Computed values

The reaction La-O + H2O → La-OH + H-O of one molecule with one La-O bond in La₂Hf₂O₇ in the amorphous state (at one La–O bond of 2.42 Å, chosen for a low-energy transition state, attacked La 6-coordinate in O, leaving O bonded to 1 Hf and 2 La at 104° and 131° to the bond, post-reaction structure) was studied in r2SCAN+rVV10 (remark: a learned potential made the glass; other bonds change too; the attacked bond doesn't fully break), where its distance from the attacked La to the leaving O equals 2.64 Å, its distance from the attacked La to the molecule's O equals 2.59 Å, its distance from the molecule's O to the transferred H equals 2.31 Å and its distance from the leaving O to the transferred H equals 0.98 Å.